DFT results

ωB97M(2)//PBE0-D3(BJ) run on gas-phase reaction TiF3(OH) → TiF2(OH) + F finished: reaction enthalpy for bond cleavage at 298 K = 553.4 kJ/mol
CCSD(T)//PBE0-D3(BJ) run on gas-phase reaction WOCl4 → WCl4 + O (remark: not checked against measurements) finished: reaction enthalpy for bond cleavage at 298 K = 593.8 kJ/mol
CCSD(T)//PBE0-D3(BJ) run on gas-phase reaction Ir(acac)(chd) → Ir(chd) + acac, acac: acetylacetonato, chd: 1,3-cyclohexadiene (remark: not checked against measurements) finished: reaction enthalpy for bond cleavage at 298 K = 496.1 kJ/mol
ωB97M(2)//PBE0-D3(BJ) run on gas-phase reaction Mg(iPrCp)2 → Mg(iPrCp) + iPrCp (remark: not checked against measurements) finished: reaction enthalpy for bond cleavage at 298 K = 330.8 kJ/mol